Simulation summary

[DFT (r2SCAN)] Pb7Se5Te2 in R-3m (remark: without LO-TO splitting): highest phonon wavenumber at q = 0 (without LO–TO splitting) = 145 1/cm
[DFT (PBEsol)] InAlGa2P4 in Amm2 (remark: without LO-TO splitting): highest phonon wavenumber at q = 0 (without LO–TO splitting) = 413 1/cm
[DFT (PBEsol)] Sr2Zn2OSe2F2 in I4/mmm, on the lattice of Ba2Zn2OSe2F2 (remark: without LO-TO splitting): highest phonon wavenumber at q = 0 (without LO–TO splitting) = 333 1/cm
[MACE-MPA-0+D3(BJ) (machine-learned potential)] Rb2Pt in Fm-3m (remark: without LO-TO splitting): highest phonon wavenumber at q = 0 (without LO–TO splitting) = 72 1/cm
[hybrid DFT (HSE06)] Hf4IrAu in P4/mmm (remark: without LO-TO splitting): highest phonon wavenumber at q = 0 (without LO–TO splitting) = 185 1/cm
[DFT (PBEsol)] Ti2CuAl3 in R-3m, biaxially strained by +2.25% in the (11-20) plane (remark: without LO-TO splitting): highest phonon wavenumber at q = 0 (without LO–TO splitting) = 528 1/cm
[HSE12] LaO2 in C2/m (remark: without LO-TO splitting): highest phonon wavenumber at q = 0 (without LO–TO splitting) = 966 1/cm
[vdW-DF-C09] HfZrSnSe6 in P312 (remark: without LO-TO splitting): highest phonon wavenumber at q = 0 (without LO–TO splitting) = 235 1/cm
[MACE-MPA-0 (machine-learned potential)] BaRu2S4O2 in C2, in the CaRu2S4O2 lattice (remark: without LO-TO splitting): highest phonon wavenumber at q = 0 (without LO–TO splitting) = 521 1/cm
[PET-OMat-S+D3(BJ) (machine-learned potential)] HfZrNiS4 in Cm (remark: without LO-TO splitting): highest phonon wavenumber at q = 0 (without LO–TO splitting) = 394 1/cm
[GFN1-xTB (tight binding)] AuGa2AlAs4 in I-42m (remark: without LO-TO splitting): highest phonon wavenumber at q = 0 (without LO–TO splitting) = 348 1/cm
[DFT (PBEsol)] AgMn2GaSe4 in I-42m, in the AgCd2GaSe4 lattice (remark: without LO-TO splitting): highest phonon wavenumber at q = 0 (without LO–TO splitting) = 212 1/cm
[DFT (r2SCAN)] NaMoCl6 in R-3, ε_[0001] = +2%, uniaxial (remark: without LO-TO splitting): highest phonon wavenumber at q = 0 (without LO–TO splitting) = 360 1/cm
[HISS] MgZn3S2Te2 in C2, +1.6% uniaxial strain along [100] (remark: without LO-TO splitting): highest phonon wavenumber at q = 0 (without LO–TO splitting) = 351 1/cm
[GFN1-xTB (tight binding)] Ga2AlBAs4 in I-42m (remark: without LO-TO splitting): highest phonon wavenumber at q = 0 (without LO–TO splitting) = 511 1/cm
[PET-OMat-S (machine-learned potential)] Cd2MgS2Te in P3m1 (remark: without LO-TO splitting): highest phonon wavenumber at q = 0 (without LO–TO splitting) = 286 1/cm